DFT-r2SCAN run on calcium zinc phosphide Ca3Zn4P2 [P-62m] finished: plasma frequency = 2.97 eV, rms Fermi velocity = 6.61 ×10⁵ m/s, resistivity times mean free path = 38.3 ×10⁻¹⁶ Ω m², lowest plasma frequency = 1.86 eV, highest plasma frequency = 4.42 eV, resistivity times mean free path along best axis = 17.9 ×10⁻¹⁶ Ω m²